First-principles data

V4NbGe [Cmmm] / r²SCAN / avg. distance from Nb to its 8 NNs 2.653 Å